compound & symmetry & case & method & remark & result \\
\hline
CuAl$_2$ & I4/mcm & Cu$_{Al}$ center & r2SCAN + defect scattering theory & not checked against measurements & orientationally averaged specific residual resistivity (dilute limit) 2.60 μΩ cm per at.%; dilute-limit defect resistivity per at.% for current along a 2.71 μΩ cm per at.%; Δρ$_0$,c per at.% in the dilute limit 2.38 μΩ cm per at.% \\
gas-phase reaction e + Sn(NH$_2$) → Sn⁺ + NH$_2$ + 2e & - & - & ωB97M-V//ωB97X-D3(BJ) & not checked against measurements & thermochemical reaction threshold ΔE(0 K) 10.06 eV \\
amorphous Al$_2$O$_3$ surface with an OH density of 7.2 nm⁻² & - & reaction Zr(NMe2)4 → Zr(NMe2)3* + NMe2* (Zr(NMe2)4 = tetrakis(dimethylamido)zirconium), supercell area of 1.11 nm² & optB88-vdW//r2SCAN+rVV10 & r2SCAN+rVV10 missed its lab check on barriers; crowded by its periodic images; one patch of a glass that a learned potential made; other bonds change too; the saddle may be that of another motion; the slab has a lower form & energy of the transition state with respect to the separated reactants -1.28 eV \\
amorphous In-Ga-Zn oxide (In:Ga:Zn = 2:1:2) & - & O atom (bonded to 2 In and 2 Zn; 3.92 Å from the defect) at interstitial H (charge +1; as a hydroxyl; nearest metals Zn at 2.4 Å, In at 2.5 Å, Ga at 2.5 Å, Ga at 2.5 Å and Zn at 2.6 Å) & HSE06 on r2SCAN geometries & such values missed their lab check; a learned potential made the glass & NQCC C_Q for ¹⁷O -1.83 MHz \\
gaseous Al(vinyl)Cl & - & name: chloro(vinyl)aluminium & ωB97M-V//ωB97X-D3(BJ) & - & Al(3s) character of the hole left by vertical ionisation 36 %; Al(3p) character of the hole left by vertical ionisation 32 %; C(2p) character of the hole left by vertical ionisation 10 %; Cl(3p) character of the hole left by vertical ionisation 10 %; residual weight of the vertically ionized orbital after projecting out the occupied free-atom shells 7 %; rms radius of the hole orbital for vertical ionization 1.8 Å \\
gaseous Mo(iPrCp)H2⁺ & - & triplet, rearranged, cation of: dihydrido(isopropylcyclopentadienyl)molybdenum & ωB97X-D3(BJ) & - & Hirshfeld atomic charge of Mo 0.58 e; Hirshfeld atomic spin population of molybdenum 1.77 \\
SiH$_3$CH$_3$ adsorption on Ru/Si-terminated CsCl-type RuSi(110) & - & - & detailed balance with unit sticking on RPBE//rev-vdW-DF2 & the same calculation in rev-vdW-DF2 missed its lab check on binding energies & log10 of the desorption rate constant in s⁻¹ at 200 °C 7.3; log10 of the desorption rate constant in s⁻¹ at 300 °C 8.9; log10 of the desorption rate constant in s⁻¹ at 400 °C 10.0 \\
POF3 adsorbed on Co(0001) & - & - & detailed balance with unit sticking on rev-vdW-DF2 & this method missed its lab check on binding energies; some starts fell apart, so it may be short-lived & log10 of the desorption rate constant in s⁻¹ at 200 °C 12.6; log10 of the desorption rate constant in s⁻¹ at 300 °C 13.0; log10 of the desorption rate constant in s⁻¹ at 400 °C 13.3 \\
aluminum incorporated at one Si lattice site 1.5 Å beneath the CoSi$_2$(111) surface (Si-terminated) & - & - & BEEF-vdW on rescaled rev-vdW-DF2 geometries & the same calculation in rev-vdW-DF2 missed its lab check on pure metals; the thin clean slab is slightly more stable with its upper planes slid & E$_f$(Al_Si) with respect to solid Al and Si 0.15 eV; segregation energy E$_{seg}$ with respect to the same type of site at a depth of 6.1 Å (negative if this site is favoured) 0.05 eV \\
Zr$_2$Al$_2$O$_7$ with an amorphous structure & - & reaction Al-O + H2O → Al-OH + H-O of one molecule with one Al-O bond, attack at Al 4-fold coordinated by O, leaving O linked to 2 Al and 1 Zr at 112° and 135° to the reacting bond, one 1.79 Å bond chosen for low product energy & rev-vdW-DF2 on r2SCAN+rVV10 geometries & the same calculation in r2SCAN+rVV10 missed its lab check on reaction energies; a learned potential made the glass; other bonds change too; the search is unsure in glasses with a metal; the molecule falls apart with no barrier; the attacked bond doesn't fully break & reaction energy relative to the gas-phase molecule and the pristine glass (negative = exothermic) -0.53 eV \\
one tungsten atom incorporated on the ruthenium sublattice of RuAl at 4.3 Å below the aluminum-terminated (100) face & - & - & rev-vdW-DF2 & this method missed its lab check on pure metals & E$_f$(W_Ru) with respect to solid W and Ru 1.28 eV \\
amorphous Ga-Zn mixed oxide with a molar Ga-to-Zn ratio of 1:2 & - & O atom (of a hydroxyl; neighbours Zn at 1.89 Å (which has 4 O), Zn at 2.13 Å (6 O); H at 0.967 Å; 0.97 Å from the defect) at interstitial H (charge -1; as a hydroxyl; nearest metals Ga at 2.3 Å, Zn at 2.3 Å, Zn at 2.4 Å, Zn at 2.6 Å and Zn at 2.7 Å) & HSE06 on r2SCAN geometries & such values missed their lab check; a learned potential made the glass; metals trap two of the electrons, and in HSE06 such forms are almost never as stable as charge +1; includes a lasting rearrangement of the glass & NQCC C_Q for ¹⁷O -6.13 MHz; quadrupolar asymmetry parameter η$_Q$ 0.74 \\